| formula | symmetry | system | functional | result |
|---|---|---|---|---|
| HfTiSi | - | (101) thin film, ≈10-Å-thick layer, indices in the ordered crystal's lattice basis | HSE06 | theoretical band gap 0.00 eV |
| FeRh4ZnSn2 | P4/mmm | - | PBEsol+DMFT | maximum long-time d-shell magnetic moment in the paramagnetic phase 2.899 Bohr magnetons; largest instantaneous d-shell magnetic moment 3.024 Bohr magnetons |
| Na2TiTeO6 | R3 | - | LDA | theoretical maximum bandgap in the neighbourhood of the Fermi energy 2.604 eV; theoretical ε(lowest unoccupied) − ε(highest occupied) 2.604 eV |
| AgInBi | Immm | - | HISS | D(E) averaged from about 0.2 eV below to about 0.2 eV above E_F 0.358 states/eV per atom |